Computed values

compound & space group & case & theory & remark & result & experimental value \\
\hline
C$_{2}$H$_{6}$N$_{10}$O$_{2}$ & P$\bar{1}$ & (001) biaxial strain, ε = +2% & rVV10 & - & strain energy per atom 1.323 meV atom⁻¹; average of the two in-plane principal stresses (tension taken as positive) 1.115 GPa & - \\
ordered In$_{2.5}$Al$_{0.5}$N$_{2}$P & P3m1 & uniaxial [11$\bar{2}$0] strain of +2% & r²SCAN & - & average strain perpendicular to the loading direction -0.623 % & - \\
Ag$_{2}$GeTe$_{3}$ & Cmc2$_{1}$ & (100) biaxial strain, ε = -4.5% & optB88-vdW & doubtful: the gap is so narrow that the bands may be crossed or inverted & calculated minimum vertical band gap 0.039 eV & - \\
D022 VPt3 & I4/mmm & - & PBEsol+DMFT & - & calculated bandgap energy 0.00 eV & - \\
Ta$_{2}$Nb$_{9}$ & C2/m & +4.5% [001] uniaxial strain, lateral dimensions fixed & PET-OMAD-S (machine-learned potential) & - & strain energy per atom 18.29 meV atom⁻¹; tension-positive uniaxial stress 7.247 GPa & - \\
InSiS$_{3}$ & P$\bar{3}$1m & - & LDA & doubtful: it includes the strain energy of another functional's geometry & enthalpy of formation -0.68 eV atom⁻¹ & - \\
ordered BeSnP$_{1.5}$As$_{0.5}$ & C2 & - & vdW-DF2 & without LO-TO splitting & highest Γ-point phonon frequency 502 cm^-1 & - \\
MnPdP & P$\bar{6}$2m & ↑↑ spin arrangement & GGA-PBEsol & - & cell parameter a 6.230 Å; unit-cell parameter c 3.539 Å; ρ$_{calc}$ 8.054 g cm⁻³; average nearest-neighbor distance ⟨d$_{NN}$⟩ 2.368 Å & - \\
CaPb$_{2}$S$_{3}$ & I4/mmm & - & HSE06 & - & enthalpy of formation -1.12 eV atom⁻¹ & - \\
IrCo5 & C2/m & - & SevenNet-l3i5 (machine-learned potential) & - & enthalpy of formation 0.02 eV atom⁻¹ & - \\
Ag$_{2}$RuBr$_{6}$ & R$\bar{3}$ & - & r²SCAN+rVV10 & - & enthalpy of formation -0.60 eV atom⁻¹ & - \\
rock-salt sodium fluoride & - & (001) biaxial strain, ε = +0.8% & GGA-PBEsol & - & ρ$_{calc}$ 2.778 g cm⁻³; average nearest-neighbor distance ⟨d$_{NN}$⟩ 2.306 Å; smallest first-neighbour distance of fluorine 2.306 Å; distance from fluorine to the furthest atom in its first coordination sphere 2.333 Å; (001) out-of-plane strain -0.329 % & unstrained NaF (villiaumite, cubic, Fm-3m): density 2.79 g/cm³ \\
Au$_{3}$VS$_{3}$Te & R3m & - & GGA-PBEsol & doubtful & electron band mass 1.79 mₑ & - \\
ordered PbAgBiSe$_{1.5}$S$_{1.5}$ & Pm & - & rev-vdW-DF2 & - & electron band mass 0.27 mₑ & - \\
Sr2ZrAu3Sb4 & P-4m2 & - & HISS & - & V/N 26.0 Å³/atom & - \\
Sn5Si3 & P-4m2 & - & GGA-PBEsol & - & enthalpy of formation 0.13 eV atom⁻¹ & - \\
BeTl2GeTe4 & Fmm2 & - & vdW-DF2 & doubtful: it includes the strain energy of another functional's geometry & E − E(I$\bar{4}$2m order, 100% unlike pairs) 19.50 meV atom⁻¹ & - \\
ScGe$_{3}$ & P6$_{3}$/mmc & - & PET-OMat-S (machine-learned potential) & - & softest optical mode frequency at q = 0 (negative if unstable) 51.88 cm^-1 & - \\
V$_{2}$PdAgS$_{4}$ & P312 & - & PET-MAD-S 1.6 (machine-learned potential) & - & elastic modulus C$_{44}$ 17.26 GPa; isotropic Poisson ratio (VRH) 0.321; longitudinal wave speed c$_{L}$ in a polycrystal 5.311 km/s; S-wave velocity of the polycrystalline material 2.726 km/s; elastic-constant Debye temperature T$_{D}$ 356.8 K & - \\
AuSbO2 & C2/m & - & GGA-PBEsol & - & ρ$_{calc}$ 8.640 g cm⁻³; average nearest-neighbor distance ⟨d$_{NN}$⟩ 2.026 Å; cell parameter a 11.99 Å; b-axis lattice constant 3.337 Å; unit-cell parameter c 6.803 Å; β (conventional cell) 97.78 ° & - \\
ScB$_{3}$N$_{4}$ & Amm2 & Imm2 configuration & LDA & doubtful: a label or description may not fit the structure that was computed & calculated bandgap energy 0.30 eV & - \\
NiPdIn$_{2}$ & Pmm2 & (001) biaxial strain, ε = +0.5% & r²SCAN+rVV10 & - & calculated bandgap energy 0.00 eV & - \\
Cs$_{3}$FeS$_{4}$ & I4/mmm & - & GGA-PBEsol & not the ground state; doubtful: two programs disagree under PBEsol & calculated bandgap energy 0.00 eV & - \\
CaLaIrNi & Amm2 & - & GGA-PBEsol & - & V/N 22.1 Å³/atom & - \\